Simulation summary

Within r²SCAN, a substitutional Mn impurity at the Al site in cubic rhodium aluminide (Pm-3m, cubic) is found to have a Bader charge of Mn of 0.84 e, a magnetic moment of Mn of 3.91 μB, a relaxation volume of 1.6 Å³, a shortest Mn-Rh distance of 2.62 Å and a shortest Mn-Al distance of 2.96 Å.
Within r²SCAN, Mn replacing Re at the I2 fault, (0001) plane, in hexagonal rhenium (P6_3/mmc, hexagonal) is found to have a Bader charge of Mn (on the site nearest the fault plane) of 0.54 e, a distance from Mn to its nearest atom (on the site nearest the fault plane) of 2.726 Å, a Bader charge of Mn (far from the fault) of 0.54 e, a distance from Mn to its nearest atom (far from the fault) of 2.726 Å and a relaxation volume (far from the fault) of -1.6 Å³.
Within r2SCAN on r2SCAN+rVV10 geometries, a Mn atom (in C5H5Mn; bonded to 5 C, and to 2 O of the surface) of the adsorbed product of the step O-H* + MnCp2 → O-Mn(C5H5)* + CpH on α-cristobalite SiO2(101) with 4.9 single silanols per nm² (coverage 0.61 per nm²) (remark: the product may have lower forms; less sure, as electrons probably drifted into a level that the hole pulls down) is found to have a Bader charge of Mn (with the core hole, counting its charge) of 1.49 e, a local spin moment of Mn (with the core hole) of 3.64 μB and an adsorbate's gain of Bader electrons with the core hole (which overstates the charge transfer) of 0.27.
Within r²SCAN, one extra Mn atom in porous carbon-doped silicon oxide (SiCOH) with two methyl groups for each three Si (q = 0, cell-to-cell mean) (remark: the glass is a bond-switching model) is found to have a Bader charge of Mn (at the transition state of migration) of 0.74 e, a net spin moment (at the transition state of migration) of 5 μB, a distance from Mn to its nearest atom (at the transition state of migration) of 1.64 Å and a strain energy of the glass (at the transition state of migration) of 3.25 eV.
Within r²SCAN, Mn migration by the interstitial mechanism in W2C (P-31m) is found to have a Bader charge of Mn (in the lowest state) of 0.23 e, a magnetic moment of Mn (in the lowest state) of 2.07 μB, a relaxation volume (in the lowest state) of 10.9 Å³, a shortest Mn-C distance (in the lowest state) of 2.07 Å and a shortest Mn-W distance (in the lowest state) of 2.44 Å.